{"compound": "CaFeF5", "space_group": "P21/c", "system": "(001) surface, ending in half a plane of F over F, Fe, F, F, F, 2 Ca, F, F, F, Fe, F, 2 F and F", "method": "r²SCAN+U", "outward relaxation of surface F atoms relative to the slab center [Å]": -0.09}
{"compound": "Ba2CaIn2P4", "space_group": "C2/m", "system": "(100) surface, ending in P over In", "method": "r²SCAN+rVV10", "outward relaxation of surface P atoms relative to the slab center [Å]": -0.01}
{"compound": "B2 RuGa", "space_group": "Pm-3m", "system": "(111) surface, ending in half a plane of Ru over Ga", "method": "r²SCAN", "outward relaxation of surface Ru atoms relative to the slab center [Å]": -0.48}
{"compound": "ordered Hg₀.₅Zn₀.₅Te (110)", "space_group": "I4̄2d, tetragonal", "system": "Te termination above HgZn", "method": "r²SCAN+rVV10", "outward relaxation of surface Te atoms relative to the slab center [Å]": 0.22}
{"compound": "Ba2CaPd3O6", "space_group": "Fmmm", "system": "(001) surface, ending in half a plane of Ba over 2 O", "method": "r²SCAN", "outward relaxation of surface Ba atoms relative to the slab center [Å]": -0.33}
{"compound": "SnVO(PO₄)", "space_group": "P1̄, triclinic", "system": "(100) face, O termination above Sn", "method": "r²SCAN+U", "outward relaxation of surface O atoms relative to the slab center [Å]": -0.15}
{"compound": "C₆H₁₅NO₈ (100)", "space_group": "P2₁, monoclinic", "system": "H (out of HO) termination above H, O (out of HO) and H", "method": "r²SCAN+rVV10", "outward relaxation of surface H atoms relative to the slab center [Å]": -0.49}
{"compound": "DyAuAl (100)", "space_group": "Pnma, orthorhombic", "system": "Dy termination above Al", "method": "r²SCAN", "outward relaxation of surface Dy atoms relative to the slab center [Å]": -0.31}
{"compound": "clathrate-II CsNa₂Si₁₇ (100)", "system": "half a layer of Na termination above 2 Si", "method": "r²SCAN", "outward relaxation of surface Na atoms relative to the slab center [Å]": -0.08}
{"compound": "monoclinic ScOF (001)", "space_group": "P2₁/c, monoclinic", "system": "O termination above F", "method": "r²SCAN", "outward relaxation of surface O atoms relative to the slab center [Å]": -0.11}
{"compound": "Hf₂NbSb (101)", "space_group": "P4/mmm, tetragonal", "system": "half a layer of Nb termination above Hf", "method": "r²SCAN", "outward relaxation of surface Nb atoms relative to the slab center [Å]": -0.34}
{"compound": "Fe₃PdN (111)", "space_group": "Pm3̄m, cubic", "system": "half a layer of N termination above Fe₃Pd", "method": "r²SCAN", "outward relaxation of surface N atoms relative to the slab center [Å]": -0.05}